crystal	symmetry	case	functional	result
Al₇BN₈	No. 8	hafnium-on-boron substitution, ordered alloy	HSE	distance from the Hf atom to its nearest neighbour, N (charge +1) 2.05 Å; displacement of the Hf atom from the lattice site (charge +1) 0.17 Å; distance from the Hf atom to its nearest neighbour, N (charge -1) 2.04 Å; displacement of the Hf atom from the lattice site (charge -1) 0.20 Å
ordered In₀.₁₂₅Al₀.₈₇₅N	No. 8	hafnium-on-indium substitution, ordered alloy	DD-RSH-CAM	distance from the Hf atom to its nearest neighbour, N (charge +1) 2.01 Å; displacement of the Hf atom from the lattice site (charge +1) 0.05 Å; distance from the Hf atom to its nearest neighbour, N (charge 0) 2.02 Å; displacement of the Hf atom from the lattice site (charge 0) 0.11 Å
Al₃YN₄	No. 8	hafnium-on-aluminum substitution, ordered alloy, Wyckoff position 2a, coordinated by 4 N at an average distance of 1.95 Å	HSE	distance from the Hf atom to its nearest neighbour, N (charge +1) 2.01 Å; displacement of the Hf atom from the lattice site (charge +1) 0.16 Å; distance from the Hf atom to its nearest neighbour, N (charge 0) 2.05 Å; displacement of the Hf atom from the lattice site (charge 0) 0.17 Å
alpha-GaN	-	hafnium-on-gallium substitution	HSE	distance from the Hf atom to its nearest neighbour, N (charge +1) 2.02 Å; displacement of the Hf atom from the lattice site (charge +1) 0.04 Å